Calculated properties

Formula	Case	Functional	Remark	Log10 of the forward rate constant in s⁻¹ (200 °C)	Log10 of the forward rate constant in s⁻¹ (300 °C)	Log10 of the forward rate constant in s⁻¹ (400 °C)
the reaction Mo((CH3)3CN)2(N(CH3)2)2* → Mo((CH3)3CN)(N(CH3)2)2* + (CH3)3CN* on Mo(321) precovered with 9.0 NH per nm²	1.67 nm² cell	harmonic transition-state theory on rev-vdW-DF2	this method missed its lab check on clean surfaces' barriers; the layer rearranges into a higher form than its reference, and a lower one may exist; it may split as it lands; the barrier may be far too high, as the path may not begin at the reactant's lowest pose; the search may have missed a lower arrangement of the layer; DFT didn't follow the whole path; may be too fast, as any rise to the separated fragments isn't counted	-13.1	-8.7	-5.5